r²SCAN+rVV10 predicts that an S atom (bonded to 2 H, and to Zr of the surface; donating an H bond to O) of intact adsorbed H2S on (-111)-oriented monoclinic ZrO2 after surface hydroxylation (4.5 × 10¹⁴ OH/cm² in bridging sites) (coverage 0.75 per nm²) (remark: at best metastable, as a reacted form is lower) has a min. S-H bond distance of 1.35 Å, a S-H bond length (max) of 1.36 Å, a S–Zr bond length to the surface of 2.93 Å, a d(H···O) of the donated H-bond of 1.97 Å and a vertical distance above the highest heavy atom of the adsorbate-free surface of 1.3 Å.